r2SCAN meta-GGA gives Cd1 Hg1 N2 Ti4 [P-6m2, #187] an optical absorption per unit volume of a small spherical particle in water between 400 and 700 nm of 15 μm²/μm³ and an optical absorption per unit volume of a small spherical particle in water between 700 and 1350 nm of 4.9 μm²/μm³. r2SCAN meta-GGA gives Ag6 In1 Zn1 [R-3, #148] a R(450 nm) of 78 %, a R(550 nm) of 77 %, a R(633 nm) of 80 % and a R(650 nm) of 81 %. r2SCAN meta-GGA predicts that Au1 Hf1 Rh1 Zn1 [I-4m2, #119] has a calculated VBM–CBM gap of 0.0 eV. r2SCAN meta-GGA gives Hf2 Nb1 Zn6 [P6/mmm, #191] a ⟨V_Bader⟩(Hf) of 15.3 Å3, a ⟨V_Bader⟩(Nb) of 16.6 Å3 and a ⟨V_Bader⟩(Zn) of 16.2 Å3. r2SCAN meta-GGA predicts that LaYZnIn [F-43m] has an imaginary part of the dielectric constant due to interband transitions at 3 eV of 12 and an imaginary part of the dielectric constant due to interband transitions at 5 eV of 5.3. r2SCAN+rVV10 predicts that Au1 Ce1 Rb1 S3 [Cmcm, #63] has a ⟨V_Bader⟩(Rb) of 26.8 Å3, a ⟨V_Bader⟩(Ce) of 18.2 Å3, a ⟨V_Bader⟩(Au) of 22.6 Å3 and a ⟨V_Bader⟩(S) of 28.8 Å3. r2SCAN meta-GGA gives Ag3 Al6 Zn1 [P-3m1, #164] an imaginary part of the dielectric constant due to interband transitions at 3 eV of 9.8 and an imaginary part of the dielectric constant due to interband transitions at 5 eV of 2.3. r2SCAN meta-GGA predicts that MgAg8Ga2 [C2/m] has a CIELAB lightness of 89, a CIELAB red-green coordinate a* of 0.00, a b* (CIELAB color) of 2 and a metric chroma C*ab of 2. r2SCAN meta-GGA gives Ag2 Br8 Pb3 [C2/m, #12] an Eg (r2SCAN, no SOC) of 2.90 eV. r2SCAN meta-GGA predicts that Ti5Sb3S [P63/mcm] has a plasma frequency of 2.45 eV, a Fermi velocity vF (rms) of 2.61 ×10⁵ m/s, a ρ0 × λ of 22.5 ×10⁻¹⁶ Ω m², a minimum plasma frequency of 2.12 eV, a largest principal plasma frequency of 3.01 eV and a resistivity × MFP along the best axis of 15.5 ×10⁻¹⁶ Ω m². HSE06 hybrid DFT predicts that Ba2 Ga3 In1 Sn4 [P-4m2, #115] has a calculated VBM–CBM gap of 0.0 eV. r2SCAN meta-GGA gives Ag5 Eu1 [P6/mmm, #191] a CIELAB lightness of 90, a CIELAB red-green coordinate a* of -1, a b* (CIELAB color) of 6 and a metric chroma C*ab of 7. r2SCAN meta-GGA predicts that Zr2ZnGa [P21/m] has a ⟨V_Bader⟩(Zr) of 17.2 Å3, a ⟨V_Bader⟩(Zn) of 19.5 Å3 and a ⟨V_Bader⟩(Ga) of 22.1 Å3. r2SCAN meta-GGA gives NiPt5 [P-62m] an ε1 at 633 nm of -16 and an absorptive part ε2 of the complex permittivity for 633 nm light of 21. r2SCAN meta-GGA gives HT-TbTiGe a stiffness coefficient c11 of 141 GPa, a stiffness coefficient c12 of 67.5 GPa, a stiffness coefficient c13 of 57.6 GPa, a stiffness coefficient c33 of 170 GPa, a stiffness coefficient c44 of 60.6 GPa and a stiffness coefficient c66 of 96.7 GPa. r2SCAN meta-GGA gives Ba4 Ga1 Nb1 O8 [P21/c, #14] a Vzz at the Ga nucleus of 5.65 ×10²¹ V/m², an electric field gradient asymmetry η at the gallium nucleus of 0.83, an absolute value of the nuclear quadrupole coupling constant of gallium of 23.4 MHz, a maximum gallium nuclear quadrupole resonance (NQR) frequency of 13.0 MHz, a Vzz at the Nb nucleus of 2.84 ×10²¹ V/m² and an electric field gradient asymmetry η at the niobium nucleus of 0.81. r2SCAN+U gives Mn1 O7 Ra2 Si2 [P-421m, #113] a dNN(Si–O) of 1.61 angstrom, a dNN(Mn–O) of 2.06 angstrom and a dNN(Ra–O) of 2.74 angstrom. r2SCAN meta-GGA gives Sc2 Zn3 Zr1 [P4/mmm, #123] a site-resolved magnetic moment (Sc) of 0.08 μ_B and a site-resolved magnetic moment (Zr) of 0.18 μ_B. r2SCAN+U predicts that Fe3 Mn1 O12 Sr4 [Im-3m, #229] has an ε1 at 633 nm of 2.6 and an absorptive part ε2 of the complex permittivity for 633 nm light of 4.3. r2SCAN+rVV10 predicts that Cl4 Li1 Pd1 [P21/c, #14] has a calculated VBM–CBM gap of 0.9 eV. r2SCAN+rVV10 gives Ag1 Ba1 La1 Te3 [Cmcm, #63] an elastic shear modulus of 14.7 GPa, a Young's modulus of elasticity of 39.0 GPa, a Poisson coefficient of 0.32, a ρ_calc of 6.22 g/cm3, an incompressibility K of 36.6 GPa and a universal elastic anisotropy (AU) of 4.1. r2SCAN meta-GGA predicts that As1 La1 Rh2 Sn1 [P4/nmm, #129] has a R(450 nm) of 43 %, a R(550 nm) of 46 %, a R(633 nm) of 45 % and a R(650 nm) of 46 %. r2SCAN meta-GGA gives Ca2 Ni3 P4 Zn1 [P-4m2, #115] a Fermi-level density of states of 0.31 per eV per atom. r2SCAN+rVV10 predicts that La6AsP2Se3 [C2/m] has a stiffness coefficient c11 of 168 GPa, a stiffness coefficient c12 of 26.1 GPa, a stiffness coefficient c13 of 31.0 GPa, a stiffness coefficient c22 of 131 GPa, a stiffness coefficient c23 of 71.5 GPa and a stiffness coefficient c33 of 124 GPa. r2SCAN meta-GGA predicts that F8 Na1 Os1 [P4/nmm, #129] has an E_above_hull of 0.0 meV/atom, a cohesive energy Ec of 3.61 eV per atom, a ρ_calc of 4.99 g/cm3 and a formation energy per atom including spin-orbit coupling of -1.990 eV per atom. r2SCAN meta-GGA predicts that B2 Co1 Nb1 Ni1 [I-4m2, #119] has a ⟨V_Bader⟩(Nb) of 11.6 Å3, a ⟨V_Bader⟩(Co) of 9.8 Å3, a ⟨V_Bader⟩(Ni) of 9.8 Å3 and a ⟨V_Bader⟩(B) of 8.3 Å3. r2SCAN meta-GGA gives Cr1 P1 Ti1 [P-62m, #189] a net magnetization of 0.087 T and a Fermi-level spin polarization of -59 %. r2SCAN+rVV10 gives C18H14I2N2O2 [P-1, #2] a number of electrons in occupied 2p states per C atom of 2.7, a C 2p-band center vs. VBM (occupied states) of -5.44 eV, a number of electrons in occupied 1s states per H atom of 0.7, a H 1s-band center vs. VBM (occupied states) of -6.65 eV, a number of electrons in occupied 2p states per O atom of 4.6 and an O 2p-band center vs. VBM (occupied states) of -4.93 eV. r2SCAN meta-GGA gives Ca1 O12 Ru3 [R3c, #161] a ⟨V_Bader⟩(Ca) of 12.5 Å3, a ⟨V_Bader⟩(Ru) of 12.2 Å3 and a ⟨V_Bader⟩(O) of 18.8 Å3. r2SCAN meta-GGA gives Ge3 Ir1 Y3 [C2/m, #12] a ⟨V_Bader⟩(Y) of 16.3 Å3, a ⟨V_Bader⟩(Ir) of 25.4 Å3 and a ⟨V_Bader⟩(Ge) of 24.9 Å3. r2SCAN meta-GGA gives Fe1 La2 Ni1 Si4 [Amm2, #38] an elastic shear modulus of 69.3 GPa, a Young's modulus of elasticity of 170 GPa, a Poisson coefficient of 0.23, a ρ_calc of 5.72 g/cm3, an incompressibility K of 104 GPa and a universal elastic anisotropy (AU) of 0.21. r2SCAN+rVV10 gives Sn-119 Moessbauer spectrometry of Br7 Cs1 K2 Sn2 [Imm2, #44] a Sn isomer shift relative to CaSnO3 or SnO2 of 3.82 mm/s, a tin quadrupole splitting Δ of 0.87 mm/s, a Vzz at the Sn nucleus of -9.74 ×10²¹ V/m² and an electric field gradient asymmetry η at the tin nucleus of 0.67.